At the r²SCAN+SOC level, tetragonal O2 Pb2 Se2 Zr1 in I4/mmm, No. 139 (ε = +3% along [110], all other strain components zero) shows a calculated bandgap of 1.33 eV.